Calculated properties

Formula	Space group	System	Functional	Result
cubic PdY	Pm3̄m	elements: metals	r²SCAN	lowest E_f (antisite pair) 2.58 eV
tetragonal GaPtSi	P4/nmm	-	r²SCAN	density 9.75 g/cc; formation energy with respect to competing phases -5 meV/atom; cohesive energy 4.97 eV atom⁻¹; electronic density of states at the Fermi level N(EF) 0.33 per eV per atom